Calculated properties

IrIn in C2/m, No. 12, (100)-oriented surface, film thickness 12.0 Å by DFT-PBEsol (remark: doubtful: the cells may differ in a second way, such as a distortion that only some of them made, so their differences needn't come from the stated change) -> work function 4.13 eV
LaPtPdIn in P-6m2, No. 187, (11-20)-oriented surface, film thickness 6.9 Å by r2SCAN+SOC -> DOS within ~0.2 eV of EF 0.551 states/eV per atom
La3Rh2 in R-3 by DFT (r2SCAN) -> DOS within ~0.4 eV of EF 0.787 states/eV per atom
Mg2Au2Ag in P4/mbm, No. 127, (100)-oriented surface, film thickness 11.2 Å by r2SCAN+SOC -> work function 3.93 eV
HfIrCu4 in F-43m, No. 216, Ta on the Hf site, site fraction 1/4 by r2SCAN+SOC -> DOS within ~0.4 eV of EF 0.547 states/eV per atom
V3Ru4Zn in R-3m, No. 166, (11-20)-oriented surface, film thickness 6.3 Å by DFT (r2SCAN) -> DOS within ~0.2 eV of EF 0.768 states/eV per atom
RuCoCu2Al6 in P3m1 by DFT-PBEsol -> formation energy -0.40 eV atom⁻¹
Co2Al5 in P63/mmc, As substituting for Co (12-fold site), 1 in 8 by DFT (r2SCAN) -> DOS within ~0.4 eV of EF 0.283 states/eV per atom
Ca2Ni4PAs3 in C222, No. 21, Sn on the As site (4-fold site), site fraction 1/9 by DFT (r2SCAN) -> a 5.760 angstrom, lattice constant b 5.795 angstrom, length of lattice vector c 9.574 angstrom, average bond length at the dopant site (4 nearest neighbors) 2.439 angstrom, relative variation of the volume per atom 1.534 %
Ti2Sn in P63/mmc, Lu substituting for Ti (11-fold site), 8.33% Lu by r2SCAN+SOC (remark: doubtful: the average over energy may be far from the value at the Fermi level itself, and can even change the other way) -> DOS within ~0.4 eV of EF 0.858 states/eV per atom
YLuInSc3Pd6 in Imm2 by r2SCAN+D3(BJ)-ATM -> formation energy -0.89 eV atom⁻¹
Ga2TeSe, neutral Te vacancy in a sheet, 32-atom cell by DFT (r2SCAN) -> IP 5.46 eV